Calculated properties

orthorhombic TiWGe2Si2 in #22 by PET-MAD-S 1.6 (machine-learned potential) → energy of formation -0.2 eV per atom
alpha-Sr2VO4 in I4/mmm by RPA@r2SCAN → energy of formation -3.0 eV per atom